Q: What does HSE06 hybrid DFT give for the (10-10) surface plane of iridium trifluoride (IrF3) (#167) (5.7 Å film)?
A: The VBM depth below vacuum is 6.99 eV.

Task: estimate the DFT (PBEsol) result for InAl3PAs3(11-20) (#160) (10.1 Å film).
Answer: VBM depth below vacuum 5.34 eV

Q: What does HISS give for SnGe4S2Se3(11-20) (#160) (5.9 Å film) (remark: doubtful: the cells may differ in a second way, such as a distortion that only some of them made, so their differences needn't come from the stated change)?
A: The VBM depth below vacuum is 4.96 eV.

Q: What does r2SCAN+rVV10 give for the (100) surface of Ni2Ge3O8 (C2/m) (4.7 Å film)?
A: The VBM depth below vacuum is 5.93 eV.

Q: What does DFT (PBEsol) give for In3Ga2P5(1 0 0) (#44) (8.0 Å film)?
A: The VBM depth below vacuum is 5.28 eV.

Task: estimate the r2SCAN meta-GGA result for delafossite ScAgO2(11-20) (#166) (6.4 Å film).
Answer: VBM depth below vacuum 4.98 eV

Task: estimate the PBEsol+D3 result for a sheet of Ag2TeI6 (#162) (1 layer).
Answer: VBM depth below vacuum 5.61 eV

Q: What does HISS give for the (100) surface of NaBTiO4 (I-4) (7.4 Å film)?
A: The VBM depth below vacuum is 6.75 eV.

Q: What does HSE06 hybrid DFT give for the neutral V_{Al} defect in a sheet of NaAlP2Se6 (40-atom cell)?
A: The VBM depth below vacuum is 6.24 eV.

Q: What does HSEsol give for the neutral Se_{Pb} defect in a sheet of PbSnSe2 (36-atom cell) (remark: doubtful)?
A: The VBM depth below vacuum is 6.09 eV.

Task: estimate the r2SCAN meta-GGA result for HgSbTeI(0 1 0) (#8) (4.2 Å film).
Answer: VBM depth below vacuum 5.27 eV

Task: estimate the r2SCAN+SOC result for the (100) surface of RbCl2 (I4/mmm) (4.5 Å film).
Answer: VBM depth below vacuum 6.46 eV

Task: estimate the r2SCAN meta-GGA result for the (11-20) surface of Li4SrAs2 (R-3m) (10.9 Å film).
Answer: VBM depth below vacuum 4.00 eV

Task: estimate the HSE06 hybrid DFT result for NaO2Cl(1 0 0) (#15) (11.6 Å film).
Answer: VBM depth below vacuum 6.20 eV

Q: What does DFT (PBEsol) give for CdSnS2(11-20) (#186) (4.0 Å film)?
A: The VBM depth below vacuum is 5.32 eV.

Task: estimate the SCAN+rVV10 result for Rh substituting for Co in a sheet of CoAlCl6 (1 in 4).
Answer: VBM depth below vacuum 7.45 eV

Task: estimate the HISS+SOC result for the (110) surface of SrPtO3 (Cmcm) (9.2 Å film).
Answer: VBM depth below vacuum 6.30 eV

Q: What does DFT (PBEsol) give for the (0 0 1) surface plane of gallium phosphide (GaP) (#136) (7.7 Å film)?
A: The VBM depth below vacuum is 5.53 eV.
Experimentally, GaP (F-43m) has an ionisation energy of 6 eV (approximate).

Q: What does DFT (PBEsol) give for MgS2(11-20) (#166) (9.8 Å film)?
A: The VBM depth below vacuum is 4.97 eV.

Task: estimate the r2SCAN+D3(BJ) result for a sheet of PbCdI4 (#12) (1 layer).
Answer: VBM depth below vacuum 6.41 eV

Q: What does DFT (PBEsol) give for Cu2HgGeS2Te2(1 1 0) (#42) (8.7 Å film) (remark: doubtful: the cells may differ in a second way, such as a distortion that only some of them made, so their differences needn't come from the stated change)?
A: The VBM depth below vacuum is 4.78 eV.

Task: estimate the vdW-DF2 result for the (11-20) surface of NaFeO6I (P312) (10.0 Å film) (remark: doubtful).
Answer: VBM depth below vacuum 7.05 eV

Task: estimate the DFT-LDA result for the (11-20) surface of MgCuP (P63mc) (9.9 Å film) (remark: doubtful: the cells may differ in a second way, such as a distortion that only some of them made, so their differences needn't come from the stated change).
Answer: VBM depth below vacuum 4.32 eV

Task: estimate the DFT-LDA result for the (010) surface of CaAl2O4 (P21/m) (9.4 Å film).
Answer: VBM depth below vacuum 5.70 eV

Task: estimate the DFT (PBEsol) result for a (10-10) film of PbSnS2 (about 8 Å thick ({211} on the underlying cubic axes), with Sr for the outermost Pb).
Answer: VBM depth below vacuum 3.53 eV

Q: What does r2SCAN meta-GGA give for rock-salt radium oxide(1 1 0) (4.0 Å film)?
A: The VBM depth below vacuum is 3.01 eV.

Task: estimate the HSE06 hybrid DFT result for a sheet of Pt2S3Se.
Answer: VBM depth below vacuum 6.65 eV

Task: estimate the DFT-LDA result for NaSnF2Br(0 1 0) (#11) (6.1 Å film).
Answer: VBM depth below vacuum 5.82 eV

Q: What does WC give for Y2CF2(11-20) (#164) (9.1 Å film)?
A: The VBM depth below vacuum is 2.53 eV.

Q: What does DFT (PBEsol) give for the (0001) surface of Li3As (P63/mmc) (3.9 Å film)?
A: The VBM depth below vacuum is 2.89 eV.

Q: What does r2SCAN+D3(BJ) give for MgCdSSe(1 1 0) (#31) (10.8 Å film)?
A: The VBM depth below vacuum is 6.29 eV.

Q: What does DFT (PBEsol) give for a sheet of Ge8Se3STe4 (remark: doubtful)?
A: The VBM depth below vacuum is 4.19 eV.